[r2SCAN meta-GGA] ruthenium monoaluminide in Pm3̄m, unsupported 0.63-nm-thick nanosheet with (110) faces, made, 3 layers of atoms, upper face decorated with ordered fluorine adatoms at an areal density of 7.9 nm⁻² (remark: this method missed its lab check on elements' work functions): electron work function W, mean of the top and bottom sides = 4.91 eV
[RPBE on rescaled r2SCAN geometries] Cu in Fm-3m, free-standing 0.72 nm thick (100) film, 4 atomic layers, with 7.8 F atoms/nm² adsorbed in an ordered layer on the top face (remark: this method missed its lab check on elements' work functions): electron work function W, mean of the top and bottom sides = 5.45 eV
[r2SCAN+rVV10] bare tungsten(110), A = 1.13 nm² per cell: vacuum level relative to the Fermi level, E_vac − EF = 4.99 eV
[PBEsol on rescaled r2SCAN geometries] nickel monoaluminide in Pm3̄m, unsupported 1.82-nm-thick nanosheet with (110) faces, made, 9 layers of atoms, upper face decorated with ordered oxygen adatoms at an areal density of 8.6 nm⁻² (remark: this method missed its lab check on elements' work functions): electron work function W, mean of the top and bottom sides = 5.24 eV
[r2SCAN+rVV10] initially bare Ru(0001), after adsorbing 23.8 O per nm², 0.76 nm² cell (remark: a rebuilt layer, which a real surface needn't reach; r2SCAN+rVV10's magnetism here may be an artefact; this method missed its lab check on level shifts): electronic work function = 6.25 eV, shift in work function (ΔΦ) caused by the surface modification = 1.17 eV
[r2SCAN meta-GGA] cobalt disilicide in Fm3̄m, unsupported 1.24-nm-thick nanosheet with (100) faces, made, 9 atomic layers thick, Si-terminated top and bottom, top side covered with 7.1 ordered Cl adatoms per nm² (remark: this method missed its lab check on elements' work functions): electron work function W, mean of the top and bottom sides = 5.16 eV
[rev-vdW-DF2] surface-bound CH₃CH(CH₂)CH₃ on the mixed Al/Sc-terminated (111) plane of Al₃Sc, in-plane cell area 1.16 nm² (remark: the surface itself rearranges; at best metastable in rev-vdW-DF2; a forced packing, past saturation; may be far too high, as forms that rebuild the surface were set aside): work function Φ at 6.9 nm⁻² = 3.49 eV, average QTAIM (Bader) charge per adsorbate at 6.9 nm⁻² = -0.76 e
[rev-vdW-DF2] adsorbed CH₂CHCH₂ on the (111) surface of iridium, in-plane cell area 1.03 nm²: work function Φ at 3.9 nm⁻² = 4.09 eV, average QTAIM (Bader) charge per adsorbate at 3.9 nm⁻² = -0.20 e, work function Φ at 4.8 nm⁻² = 4.05 eV, average QTAIM (Bader) charge per adsorbate at 4.8 nm⁻² = -0.24 e, work function Φ at 6.8 nm⁻² = 4.33 eV, average QTAIM (Bader) charge per adsorbate at 6.8 nm⁻² = -0.18 e
[r2SCAN+rVV10] Cu(100) substrate with a pseudomorphic Ru coating, 1 ML: electronic work function (EWF) = 5.40 eV, min. distance, first deposited layer to substrate copper atoms = 2.64 Å, Bader charge q per atom, first atomic layer = -0.07 e, magnitude of the topmost atomic layer's Hirshfeld magnetic moment per atom (spin only) = 0.00 μB, top-layer εd relative to EF = -1.62 eV
[r2SCAN meta-GGA] molybdenum in Im3̄m, unsupported 1.1-nm-thick nanosheet with (100) faces, made, 7 layers of atoms, upper face decorated with ordered hydrogen adatoms at an areal density of 10.1 nm⁻² (remark: this method missed its lab check on elements' work functions): electron work function W, mean of the top and bottom sides = 4.23 eV
[RPBE on rescaled r2SCAN geometries] AlIr in Pm3̄m, unsupported 1.06-nm-thick nanosheet with (110) faces, made, 5 layers of atoms, upper face decorated with ordered hydrogen adatoms at an areal density of 7.9 nm⁻² (remark: this method missed its lab check on elements' work functions): electron work function W, mean of the top and bottom sides = 4.93 eV
[r2SCAN+rVV10] pseudomorphic Pd on single-layer MoS₂, 3 ML: electronic work function (EWF) = 4.72 eV, min. distance, first deposited layer to substrate sulfur atoms = 2.32 Å, Bader charge q per atom, first atomic layer = 0.03 e, magnitude of the topmost atomic layer's Hirshfeld magnetic moment per atom (spin only) = 0.40 μB, top-layer εd relative to EF = -1.49 eV
[r2SCAN+rVV10] pseudomorphic Cu on Fe(110), 1 monolayer: electronic work function (EWF) = 4.53 eV, min. distance, first deposited layer to substrate iron atoms = 2.47 Å, Bader charge q per atom, first atomic layer = -0.14 e, magnitude of the topmost atomic layer's Hirshfeld magnetic moment per atom (spin only) = 0.13 μB, top-layer εd relative to EF = -2.82 eV
[PBEsol on rescaled r2SCAN geometries] aluminium in Fm3̄m, free-standing wire, 2.11 nm across and running along [100],, periodic cell containing 88 atoms (remark: this method missed its lab check on elements' work functions): workfunction ϕ = 4.25 eV
[PBEsol on rescaled r2SCAN geometries] tungsten silicide in I4/mmm, free-standing wire, 0.63 nm across and running along [001],, 18 atoms/cell, cell formula W₆Si₁₂ (remark: this method missed its lab check on elements' work functions): workfunction ϕ = 4.62 eV
[rev-vdW-DF2] adlayer of NO on the Si termination of TaSi₂(101̄2), in-plane cell area 1.53 nm² (remark: the surface itself rearranges): work function Φ at 0.7 nm⁻² = 4.99 eV, average QTAIM (Bader) charge per adsorbate at 0.7 nm⁻² = -1.74 e, work function Φ at 2.6 nm⁻² = 5.05 eV, average QTAIM (Bader) charge per adsorbate at 2.6 nm⁻² = -1.83 e, work function Φ at 3.9 nm⁻² = 5.26 eV, average QTAIM (Bader) charge per adsorbate at 3.9 nm⁻² = -1.87 e
[rev-vdW-DF2] an adlayer of NH3 on Pt(111), 1.29 nm² cell (remark: at best metastable in rev-vdW-DF2): work function Φ at 6.2 nm⁻² = 2.47 eV, average QTAIM (Bader) charge per adsorbate at 6.2 nm⁻² = 0.09 e
[rev-vdW-DF2] adlayer of atomic O on Al-terminated γ-TiAl(110), in-plane cell area 1.37 nm² (remark: lies above a mixture of thinner and denser layers in rev-vdW-DF2): work function Φ at 2.2 nm⁻² = 4.17 eV, average QTAIM (Bader) charge per adsorbate at 2.2 nm⁻² = -1.62 e, work function Φ at 4.4 nm⁻² = 4.11 eV, average QTAIM (Bader) charge per adsorbate at 4.4 nm⁻² = -1.63 e
[r2SCAN+rVV10] Pd(100) substrate with a pseudomorphic Au coating, 3 ML (remark: the slab's magnetism may be an artefact): electronic work function (EWF) = 5.29 eV, min. distance, first deposited layer to substrate palladium atoms = 2.84 Å, Bader charge q per atom, first atomic layer = -0.03 e, magnitude of the topmost atomic layer's Hirshfeld magnetic moment per atom (spin only) = 0.00 μB, top-layer εd relative to EF = -3.66 eV
[RPBE on rescaled r2SCAN geometries] RuSi in Pm-3m, free-standing 0.43 nm diameter [111] nanowire, 6 atoms per repeat, as Ru3Si3 (remark: this method missed its lab check on elements' work functions): workfunction ϕ = 4.33 eV
[r2SCAN+rVV10] Mo(100) substrate with a pseudomorphic Co coating, 2 ML (remark: the slab's magnetism may be an artefact): electronic work function (EWF) = 4.26 eV, min. distance, first deposited layer to substrate molybdenum atoms = 2.66 Å, Bader charge q per atom, first atomic layer = -0.21 e, magnitude of the topmost atomic layer's Hirshfeld magnetic moment per atom (spin only) = 2.01 μB, top-layer εd relative to EF = -1.93 eV
[r2SCAN+rVV10] Ag(110) substrate with a pseudomorphic Pt coating, 2 ML (remark: two layers have merged into one denser, buckled layer): electronic work function (EWF) = 5.73 eV, min. distance, first deposited layer to substrate silver atoms = 2.80 Å, Bader charge q per atom, first atomic layer = -0.14 e, magnitude of the topmost atomic layer's Hirshfeld magnetic moment per atom (spin only) = 0.00 μB, top-layer εd relative to EF = -2.50 eV
[RPBE on rescaled r2SCAN geometries] moly disilicide in I4/mmm, unsupported 1.13-nm-thick nanosheet with (110) faces, made, 5 layers of atoms, upper face decorated with ordered nitrogen adatoms at an areal density of 5.6 nm⁻² (remark: this method missed its lab check on elements' work functions): electron work function W, mean of the top and bottom sides = 4.44 eV
[rev-vdW-DF2] an adlayer of NH2 on Si-terminated PtSi(011) (axes b < a < c), 1.58 nm² cell (remark: the surface itself rearranges; at best metastable in rev-vdW-DF2; may be far too high, as forms that rebuild the surface were set aside): work function Φ at 12.7 nm⁻² = 3.01 eV, average QTAIM (Bader) charge per adsorbate at 12.7 nm⁻² = -0.65 e, work function Φ at 13.3 nm⁻² = 3.27 eV, average QTAIM (Bader) charge per adsorbate at 13.3 nm⁻² = -0.55 e
[RPBE on rescaled r2SCAN geometries] vanadium disilicide in P6₂22, free-standing wire, 0.48 nm across and running along [0001],, 9 atoms/cell, cell formula V₃Si₆ (remark: this method missed its lab check on elements' work functions; partly reconstructed from the ideal cut): workfunction ϕ = 4.27 eV
[r2SCAN+rVV10] single Pt atom on suspended graphene with a one-ring pore (six C atoms removed) and O substituted at its 6 rim sites, adatom binding site, substrate supercell of 66 atoms: work function of the atom-bearing side = 4.13 eV
[rev-vdW-DF2] NH₃* on Si-terminated IrSi(011) (axis setting b < a < c), in-plane cell area 1.57 nm²: work function Φ at 0.6 nm⁻² = 4.16 eV, average QTAIM (Bader) charge per adsorbate at 0.6 nm⁻² = 0.02 e, work function Φ at 2.5 nm⁻² = 2.51 eV, average QTAIM (Bader) charge per adsorbate at 2.5 nm⁻² = -0.03 e, work function Φ at 3.8 nm⁻² = 2.07 eV, average QTAIM (Bader) charge per adsorbate at 3.8 nm⁻² = -0.08 e
[r2SCAN+rVV10] V(110) substrate with a pseudomorphic Os coating, 3 ML (remark: the slab's magnetism may be an artefact): electronic work function (EWF) = 5.43 eV, min. distance, first deposited layer to substrate vanadium atoms = 2.56 Å, Bader charge q per atom, first atomic layer = -0.48 e, magnitude of the topmost atomic layer's Hirshfeld magnetic moment per atom (spin only) = 0.00 μB, top-layer εd relative to EF = -2.02 eV
[r2SCAN+rVV10] Ta(110) substrate with a pseudomorphic Zn coating, 2 ML: electronic work function (EWF) = 4.67 eV, min. distance, first deposited layer to substrate tantalum atoms = 2.73 Å, Bader charge q per atom, first atomic layer = -0.23 e, magnitude of the topmost atomic layer's Hirshfeld magnetic moment per atom (spin only) = 0.00 μB
[RPBE on rescaled r2SCAN geometries] metallic rhodium in Fm3̄m, free-standing wire, 1.06 nm across and running along [111],, periodic cell containing 42 atoms (remark: this method missed its lab check on elements' work functions): workfunction ϕ = 4.43 eV
[rev-vdW-DF2] adsorbed NH on the Ni-terminated (100) surface of δ-Ni₂Si (axis setting b < a < c), in-plane cell area 1.05 nm² (remark: the surface itself rearranges): work function Φ at 11.5 nm⁻² = 3.85 eV, average QTAIM (Bader) charge per adsorbate at 11.5 nm⁻² = -1.16 e, work function Φ at 13.4 nm⁻² = 3.88 eV, average QTAIM (Bader) charge per adsorbate at 13.4 nm⁻² = -1.14 e
[r2SCAN meta-GGA] elemental silver in Fm3̄m, unsupported 0.24-nm-thick nanosheet with (111) faces, made, 1 ML thick (remark: this method missed its lab check on elements' work functions): workfunction ϕ = 4.63 eV